| crystal | space group | case | method | result |
|---|---|---|---|---|
| Mg8Hg3RhS12 | P1 | (11-1) surface | r2SCAN meta-GGA | E_surf 0.55 J/m² |
| Cu3Au-type Mn3Sb | - | - | r2SCAN meta-GGA | compression modulus 71 GPa |
| CdZr6N4 | Cmcm | - | DFT (PBEsol) | G 97 GPa; elastic modulus 250 GPa |
| Al6In17BiO36 | P1 | - | r2SCAN meta-GGA | theoretical density 6.70 g/cm³; formation energy ΔE_cp relative to the most competing phases 42 meV per atom; crystal binding energy relative to isolated atoms 4.92 eV/atom |